When hexagonal FeTe (P6<sub>3</sub>/mmc, no. 194) is calculated with rVV10, the density of states within about 0.4 eV of the Fermi energy is 0.900 states/eV per atom, the spin polarization near the Fermi level is -17.20 % and the maximum local spin moment is 1.548 μB. In experiments on FeTe (P4/nmm), the ordered moment is 2.3 μB (for Fe, approximate).
When the (111) surface of diamond cubic Si (Fd-3m) (12.6 Å film, hydrogen-capped) is calculated with PBE, the conduction band minimum below the vacuum level is 3.8 eV.
When ordered Hf<sub>0.5</sub>Zr<sub>0.5</sub>O<sub>2</sub> (P2<sub>1</sub>/m, no. 11) is calculated with PBEsol, the theoretical E<sub>g</sub> (direct) is 4.288 eV.
When a neutral Mg vacancy in MgZnO2 (Pmn21) (under +0.8% of biaxial strain in the (001) plane ({0001} on the underlying hexagonal axes), 32-atom cell) is calculated with PBE, the net magnetic moment of the simulation cell (spin only) is 2 μB and the maximum local spin moment is 0.316 μB.